Calculated properties

According to HSE06+D3, Cd3BeTe4 [P-43m] has a calculated band-gap energy of 2.26 eV.